Compound	Symmetry	Case	Functional	Remark	Result
the gas-phase dissociative electron attachment e⁻ + iPrCp → C8H10 (SMILES CC(C)C1=CC=C[C]1) + H⁻	-	parent molecule: isopropylcyclopentadienyl radical	r²SCAN-D4//ωB97X-D3(BJ)	not checked against measurements	thermochemical onset at 0 K 3.99 eV
α-Ga2O3	R-3c	Zr on Ga's site, charge +1, no free-carrier scattering, 1e20 defects/cm³	PBEsol (partly with r²SCAN force constants) + T-matrix and Boltzmann transport	the same calculation in r2SCAN missed its lab check on dopants that give free carriers	mean rate of pure mass-difference scattering of phonons by defects at 1.5 THz 0.030 ns⁻¹; mean rate of pure mass-difference scattering of phonons by defects at 2 THz 0.11 ns⁻¹; mean rate of pure mass-difference scattering of phonons by defects at 3 THz 1.2 ns⁻¹; mean rate of pure mass-difference scattering of phonons by defects at 4 THz 7.6 ns⁻¹; mean rate of pure mass-difference scattering of phonons by defects at 6 THz 7.1 ns⁻¹; mean rate of pure mass-difference scattering of phonons by defects at 8 THz 7.4 ns⁻¹
SiIOCH(CH2N(CH3)2)(CH3) adsorbed on Ni-terminated δ-Ni2Si(100) (axes b < a < c)	-	-	rev-vdW-DF2	this method missed its lab check	formation energy (against CH4(g), NH3(g), H2O(g), SiH4(g), HI(g) and H2(g)) 0.21 eV
T-phase (P42/nmc) Hf0.5Zr0.5O2 (001) film with 6 layers of metal ions and vacuum on both sides	-	top and bottom each with 2 NH instead of O per 26 Å² cell, alternating atomic layers of Hf and Zr, (hkl) in the 3.6 × 3.6 × 5.2 Å setting	r²SCAN+rVV10	not checked against measurements; it may have no barrier to the lower form; only metastable	separation of cation layers 1 and 2 (layer 1 outermost, mean of the two faces) 2.576 angstrom; separation of cation layers 2 and 3 (layer 1 outermost, mean of the two faces) 2.603 angstrom; separation of cation layers 3 and 4 (layer 1 outermost, mean of the two faces) 2.599 angstrom
oxygen vacancy (V_O) close to the interface between amorphous SiO2 and amorphous InGaZnO4	-	0.7 Å into the amorphous InGaZnO4 from interface 2, total charge +1, reaction: H in the O vacancy → the vacancy + H on a nearby anion	HSE06 + transition-state theory with a kT/h prefactor	one path at one site in one model; the reactants have a lower arrangement; not checked against measurements	lg(kf/s⁻¹), ZPE-corrected, at 125 °C -3.1; lg(kf/s⁻¹), ZPE-corrected, at 400 °C 3.7
sinoite (disilicon dinitride oxide)	-	(H_i–B_Si) defect complex, ground-state configuration in each charge state	DD-r²SCAN	not checked against measurements	(0/1+) charge transition level above the VBM 1.05 eV; d(ET − EV)/dp, +1/0 level 57 meV/GPa; linear pressure coefficient of E_CBM − ε(+1/0) 7 meV/GPa
aqueous conversion of [YF2(OH)(H2O)4] (capped octahedral, singlet) to [YF2(OH)(H2O)2] (trigonal bipyramidal, singlet)	-	equation balanced using liquid H2O	PBE0-D3(BJ)/SMD//B3LYP-D4 with no outer waters	not checked against measurements	standard Gibbs free energy change at 25 °C -2.0 kJ mol⁻¹
α-cristobalite SiO2(101) with 4.9 single silanols per nm²	-	band of the O-H stretch of weakly hydrogen-bonded OH bonded to Si (the higher in wavenumber of 2 such; 4 modes per cell) at the reacting site after the step O-H* + MoOCl4 → O-MoOCl3* + HCl, 1.6 nm² cell	rev-vdW-DF2	the product may have lower forms	mean internuclear distance r of the bonds taking part in the stretch 0.975 angstrom